Calculated properties

r2SCAN+U gives Ca<sub>3</sub>W<sub>2</sub>Si<sub>3</sub>O<sub>12</sub> (Ia-3d) a W 5d orbital occupancy per atom of 4.0, a centre of gravity of the occupied W 5d states with respect to the top of the valence band of -2.84 eV, a Si 3p orbital occupancy per atom of 0.9, a centre of gravity of the occupied Si 3p states with respect to the top of the valence band of -6.33 eV, an O 2p orbital occupancy per atom of 5.2 and a centre of gravity of the occupied O 2p states with respect to the top of the valence band of -4.73 eV.
r²SCAN gives Mn<sub>2</sub>Pd<sub>8</sub>Te (C2/m) a Mn 3d orbital occupancy per atom of 5.4, a normalized first moment of the occupied Mn 3d projected density of states about E<sub>F</sub> of -3.18 eV, a Pd 4d orbital occupancy per atom of 9.4, a normalized first moment of the occupied Pd 4d projected density of states about E<sub>F</sub> of -2.76 eV, a Te 5s orbital occupancy per atom of 1.7 and a normalized first moment of the occupied Te 5s projected density of states about E<sub>F</sub> of -12.51 eV.
r²SCAN gives Y<sub>2</sub>Pd<sub>3</sub>ZnAl<sub>4</sub> (P-4m2) an Y 4d orbital occupancy per atom of 2.0, a normalized first moment of the occupied Y 4d projected density of states about E<sub>F</sub> of -2.13 eV, a Pd 4d orbital occupancy per atom of 9.3, a normalized first moment of the occupied Pd 4d projected density of states about E<sub>F</sub> of -3.77 eV, a Zn 3d orbital occupancy per atom of 9.9 and a normalized first moment of the occupied Zn 3d projected density of states about E<sub>F</sub> of -7.54 eV.
r²SCAN predicts that ullmannite-type IrSbSe has a Se 4p orbital occupancy per atom of 4.4 and a centre of gravity of the occupied Se 4p states with respect to the top of the valence band of -3.78 eV.